Calculated properties

zinc telluride (ZnTe), (10-10)-oriented film, approximately 11 Å thick, with Se on the outermost Te sites / HSE06@PBE / electron affinity 3.5 eV
GaAlAsSb in R3m, neutral Ga-on-As antisite, 28-atom cell, from the pure elements / PBEsol / defect formation energy 1.7 eV
CsCl-type MnHg in Pm-3m, neutral Hg vacancy, 32-atom cell, Mn-rich / r2SCAN (remark: doubtful: it includes the strain energy of another functional's geometry) / defect formation energy 0.7 eV
Sn3GeSe4 in R3m / PET-OMat-S (machine-learned potential) / volume 27 Å³/atom
SrAgSF in P4/nmm, (100) surface, 8.1 Å film / r2SCAN / surface energy 0.8 J/m2
magnesium cadmium zinc oxide (MgCd2Zn3O6) in C2 / PBE+D3(BJ) / energy of formation -1.5 eV/atom
CoPtGeSi in Pm / PET-OMat-S (machine-learned potential) / bulk modulus 163 GPa
HfTiS2Se2 in P2/m / r2SCAN (remark: doubtful: it includes the strain energy of another functional's geometry) / energy of formation -1.5 eV/atom
BiFeO2S in P4mm, neutral Fe-on-Bi antisite, 30-atom cell / PBE / net spin moment of the cell 5 μB / largest spin moment on one atom 3.572 μB
zinc-blende SnC in F-43m, neutral Sn vacancy, 32-atom cell / PW91 (remark: doubtful: the moment doesn't fit the electron count, so bands are partly filled on this k-mesh) / net spin moment of the cell 2.956 μB / largest spin moment on one atom 0.218 μB
SnSi2Ge3 in I-4m2, (100) facet, hydrogen-terminated film, 4.1 Å thick / PBE / electron affinity 3.2 eV
lithium tantalum niobium oxide (Li6Ta2NbO6) in P-31m / SCAN (remark: doubtful: it includes the strain energy of another functional's geometry) / energy of mixing from Li2TaO2 and Li2NbO2 in the P-3m1 structure -1.993 meV/atom
Y2ScAl2InN6 in C2/m / vdW-DF-C09 / hole mass (harmonic mean over directions) 0.366 m_e
indium aluminum nitride (In2AlN3) in P-3m1, Sn-on-In substitution (Sn_In) (site 1 of 2), with 6.25% tin / PBEsol / theoretical widest gap near the Fermi level 0.489 eV / theoretical gap between filled and empty levels 0.000 eV
titanium aluminum carbide (Ti3AlC2) in P63/mmc, B-on-C substitution (B_C), with 8.33% boron / PBE / lattice constant a 3.088 Å / lattice constant c 18.72 Å / mean distance from the doped site to its 6 nearest neighbours 2.187 Å / change in volume per atom 0.852 %
copper indium tin phosphide (CuInSn2P4) in I-4, neutral Sn on the Cu site (Sn_Cu), periodic cell with 32 atoms / PBEsol / theoretical gap between filled and empty levels 0.000 eV
GeSn2SiO8 in P3 / PBE+D3 / hole mass (harmonic mean over directions) 3.015 m_e
intermetallic VCo2Sn in Fm-3m, Sb-on-Sn substitution (Sb_Sn), 1 out of 8 / PBEsol / lattice constant a 5.938 Å / mean distance from the doped site to its 8 nearest neighbours 2.547 Å / change in volume per atom 0.072 %
pyrochlore Bi2Sn2O7 / PBE / lattice constant a 10.75 Å / density 8.206 g/cm³ / mean distance to the nearest neighbour 2.159 Å / mean distance from Sn to its 6 nearest neighbours 2.095 Å
ZnTiAs2S8 in C2, 2D slab, N = 2 layers / HSE06 / theoretical smallest direct gap 1.278 eV
tantalum vanadium niobium carbide (TaV2Nb3C6) in C2/m / r2SCAN / theoretical band gap 0.0 eV
titanium tantalum carbide (TiTaC2) in R-3m, (11-20) facet, slab thickness = 9.3 Å / PBEsol / work function 4.1 eV
CoAgSn2 in Pmn21, (010) surface, 6.9 Å film / PBE / mean distance to the nearest neighbour 2.656 Å / distance between the film's outermost nuclei 6.519 Å / shortest distance between two atoms 2.589 Å
IrCu3Al5 in Imm2 / PBEsol / lattice constant a 2.904 Å / lattice constant b 12.98 Å / lattice constant c 6.921 Å / density 6.588 g/cm³ / mean distance to the nearest neighbour 2.469 Å / shortest distance between two atoms 2.437 Å